According to DFT (r2SCAN), N on O's site in amorphous In-Ga oxide (In:Ga = 2:1) (charge +1, as N bonded to an O, with O bonded to Ga at 1.94 Å, In at 2.18 Å, and N bonded to In at 2.12 Å, In at 2.18 Å, In at 2.19 Å) (remark: a learned potential made the glass) has a O-N bond length of 1.498 Å, a highest harmonic wavenumber of the defect's atoms, with the host held of 843 cm-1, a Bader charge of that O of -0.92 e and a Bader charge of that N of -0.88 e.

According to hybrid DFT (HSE06), an N dangling bond (backed by three Ga) with added H near the interface of Si3N4 on the polar faces of Al0.25Ga0.75N (N-face Al0.25Ga0.75N(000-1)/Si3N4, interface no. 2, 1.0 Å on the Al0.25Ga0.75N side) (remark: one site in one model) has a net spin moment (charge state 0) of 0.00 μB.